Computed values

We ran HSE06 + spin-orbit coupling on n-type conduction in β-tantalum oxynitride [P2₁/c] and found that its Seebeck coefficient at 300 K (doping 1e+18 per cm³) is -477 μV/K, its Seebeck coefficient at 300 K (doping 1e+19 per cm³) is -283 μV/K, its Seebeck coefficient at 300 K (doping 1e+20 per cm³) is -116 μV/K and its Seebeck coefficient at 300 K (doping 1e+21 per cm³) is -53 μV/K. We ran r2SCAN + spin-orbit coupling on hole carriers in tetragonal Zr₃Pd₄Bi₄ [I4̄2m] (remark: The undoped crystal's own electrons and holes change the coefficient by 10 μV/K or more up to 10¹⁹ per cm³ at 600 K and up to 10²⁰ at 900 K, and the second set's often at heavier doping and lower temperature too. Those values, of which some even have their sign reversed, hang on the gap, and on giving electrons and holes the same relaxation time. HSE06 gives these bands a gap of 0.54 eV) and found that its Seebeck coefficient at 300 K (doping 1e+18 per cm³) is 548 μV/K, its Seebeck coefficient at 300 K (doping 1e+19 per cm³) is 351 μV/K, its Seebeck coefficient at 300 K (doping 1e+20 per cm³) is 167 μV/K and its Seebeck coefficient at 300 K (doping 1e+21 per cm³) is 64 μV/K. When hole carriers in tetragonal CuMg₂AlSe₄ [I4̄2m] is calculated with r2SCAN + spin-orbit coupling, the Seebeck coefficient at 300 K (doping 1e+18 per cm³) is 683 μV/K, the Seebeck coefficient at 300 K (doping 1e+19 per cm³) is 486 μV/K, the Seebeck coefficient at 300 K (doping 1e+20 per cm³) is 301 μV/K and the Seebeck coefficient at 300 K (doping 1e+21 per cm³) is 154 μV/K. We ran r2SCAN + spin-orbit coupling on hole carriers in monoclinic BaSi(AsO₄)₂ [C2/m] and found that its Seebeck coefficient at 300 K (doping 1e+18 per cm³) is 705 μV/K, its Seebeck coefficient at 300 K (doping 1e+19 per cm³) is 506 μV/K, its Seebeck coefficient at 300 K (doping 1e+20 per cm³) is 309 μV/K and its Seebeck coefficient at 300 K (doping 1e+21 per cm³) is 121 μV/K. When hole carriers in tetragonal CsK₂PdF₅ [P4/mbm] is calculated with r2SCAN + spin-orbit coupling (remark: The holes are so heavy that they may hop rather than move in bands, which the calculation assumes), the Seebeck coefficient at 300 K (doping 1e+18 per cm³) is 834 μV/K, the Seebeck coefficient at 300 K (doping 1e+19 per cm³) is 636 μV/K, the Seebeck coefficient at 300 K (doping 1e+20 per cm³) is 437 μV/K and the Seebeck coefficient at 300 K (doping 1e+21 per cm³) is 236 μV/K. We ran r2SCAN + spin-orbit coupling on n-type conduction in triclinic ordered Ge₀.₃₁₂₅Si₀.₆₈₇₅ [P1] (remark: The undoped crystal's own electrons and holes change the coefficient by 10 μV/K or more up to 10¹⁹ per cm³ at 900 K, and the second set's often at heavier doping and lower temperature too. Those values hang on the gap, and on giving electrons and holes the same relaxation time. r2SCAN usually makes a gap too narrow. HSE06 gives these bands a gap of 1.03 eV) and found that its Seebeck coefficient at 300 K (doping 1e+18 per cm³) is -505 μV/K, its Seebeck coefficient at 300 K (doping 1e+19 per cm³) is -309 μV/K, its Seebeck coefficient at 300 K (doping 1e+20 per cm³) is -129 μV/K and its Seebeck coefficient at 300 K (doping 1e+21 per cm³) is -37 μV/K. When n-type conduction in antifluorite rubidium telluride is calculated with r2SCAN + spin-orbit coupling, the Seebeck coefficient at 300 K (doping 1e+18 per cm³) is -346 μV/K, the Seebeck coefficient at 300 K (doping 1e+19 per cm³) is -162 μV/K and the Seebeck coefficient at 300 K (doping 1e+20 per cm³) is -45 μV/K. When hole carriers in tetragonal Pb₃Ti₂O₇ [I4/mmm] is calculated with r2SCAN + spin-orbit coupling, the Seebeck coefficient at 300 K (doping 1e+18 per cm³) is 538 μV/K, the Seebeck coefficient at 300 K (doping 1e+19 per cm³) is 340 μV/K, the Seebeck coefficient at 300 K (doping 1e+20 per cm³) is 151 μV/K and the Seebeck coefficient at 300 K (doping 1e+21 per cm³) is 30 μV/K. We ran HSE06 + spin-orbit coupling on hole carriers in hexagonal SrBe₃O₄ [P6̄2c] and found that its Seebeck coefficient at 300 K (doping 1e+18 per cm³) is 637 μV/K, its Seebeck coefficient at 300 K (doping 1e+19 per cm³) is 440 μV/K, its Seebeck coefficient at 300 K (doping 1e+20 per cm³) is 252 μV/K and its Seebeck coefficient at 300 K (doping 1e+21 per cm³) is 112 μV/K. We ran r2SCAN + spin-orbit coupling on n-type conduction in monoclinic Sm₂(CN₂)₃ [C2/m] and found that its Seebeck coefficient at 300 K (doping 1e+18 per cm³) is -595 μV/K, its Seebeck coefficient at 300 K (doping 1e+19 per cm³) is -397 μV/K, its Seebeck coefficient at 300 K (doping 1e+20 per cm³) is -204 μV/K and its Seebeck coefficient at 300 K (doping 1e+21 per cm³) is -40 μV/K. We ran HSE06 + spin-orbit coupling on n-type conduction in monoclinic AuAsO₄ [C2/c] and found that its Seebeck coefficient at 300 K (doping 1e+18 per cm³) is -700 μV/K, its Seebeck coefficient at 300 K (doping 1e+19 per cm³) is -502 μV/K, its Seebeck coefficient at 300 K (doping 1e+20 per cm³) is -310 μV/K and its Seebeck coefficient at 300 K (doping 1e+21 per cm³) is -150 μV/K. When n-type conduction in monoclinic Ca₃P₂ (calcium phosphide) [C2/m] is calculated with r2SCAN + spin-orbit coupling, the Seebeck coefficient at 300 K (doping 1e+18 per cm³) is -668 μV/K, the Seebeck coefficient at 300 K (doping 1e+19 per cm³) is -470 μV/K, the Seebeck coefficient at 300 K (doping 1e+20 per cm³) is -275 μV/K and the Seebeck coefficient at 300 K (doping 1e+21 per cm³) is -99 μV/K. We ran HSE06 + spin-orbit coupling on hole carriers in rhombohedral cesium lead fluoride and found that its Seebeck coefficient at 300 K (doping 1e+18 per cm³) is 442 μV/K, its Seebeck coefficient at 300 K (doping 1e+19 per cm³) is 248 μV/K, its Seebeck coefficient at 300 K (doping 1e+20 per cm³) is 87 μV/K and its Seebeck coefficient at 300 K (doping 1e+21 per cm³) is 24 μV/K. When n-type conduction in tetragonal HfZr₂Pd₄Sb₄ [I4̄2m] is calculated with r2SCAN + spin-orbit coupling (remark: The undoped crystal's own electrons and holes change the coefficient by 10 μV/K or more up to 10¹⁸ per cm³ at 600 K and up to 10¹⁹ at 900 K, and the second set's often at heavier doping and lower temperature too. Those values hang on the gap, and on giving electrons and holes the same relaxation time. HSE06 gives these bands a gap of 0.77 eV), the Seebeck coefficient at 300 K (doping 1e+18 per cm³) is -390 μV/K, the Seebeck coefficient at 300 K (doping 1e+19 per cm³) is -216 μV/K, the Seebeck coefficient at 300 K (doping 1e+20 per cm³) is -138 μV/K and the Seebeck coefficient at 300 K (doping 1e+21 per cm³) is -56 μV/K. When n-type conduction in rhombohedral Ba₃SrZn₂W₂O₁₂ [R3m] is calculated with r2SCAN + spin-orbit coupling, the Seebeck coefficient at 300 K (doping 1e+18 per cm³) is -674 μV/K, the Seebeck coefficient at 300 K (doping 1e+19 per cm³) is -476 μV/K, the Seebeck coefficient at 300 K (doping 1e+20 per cm³) is -281 μV/K and the Seebeck coefficient at 300 K (doping 1e+21 per cm³) is -108 μV/K. When n-type conduction in tetragonal BaCu₂Se₂ [I4/mmm] is calculated with HSE06 + spin-orbit coupling, the Seebeck coefficient at 300 K (doping 1e+18 per cm³) is -441 μV/K, the Seebeck coefficient at 300 K (doping 1e+19 per cm³) is -250 μV/K, the Seebeck coefficient at 300 K (doping 1e+20 per cm³) is -97 μV/K and the Seebeck coefficient at 300 K (doping 1e+21 per cm³) is -22 μV/K.